Simulation summary

* SeEt2 adsorbed on α-cristobalite SiO2(101) with 4.9 single silanols per nm², coverage 0.61 per nm², intact: r2SCAN+rVV10 smallest H-acceptor separation among surface-donated O-H···Se hydrogen bonds 2.26 angstrom
* Si(NMe2)4 adsorbed on hydroxylated α-Al2O3(0001), with 15.3 bridging OH per nm², adsorbed as the whole molecule, 0.73 per square nanometre: r2SCAN+rVV10 smallest H-acceptor separation among surface-donated O-H···N hydrogen bonds 2.15 angstrom, largest Si-N bond length change, adsorbed minus free molecule 0.022 angstrom, largest C-N bond length change, adsorbed minus free molecule 0.017 angstrom, largest C-H bond length change, adsorbed minus free molecule 0.013 angstrom